DFT results

Ge1 P1 (P6̄m2) by LDA (remark: doubtful: it includes the strain energy of another functional's geometry) => relative energy vs. the P3̄m1 polymorph 250.5 meV per atom
Ag2 Se2 Sr1 (R3̄m) by SevenNet-0 (machine-learned potential) => relative energy vs. the P3̄m1 polymorph 84.76 meV per atom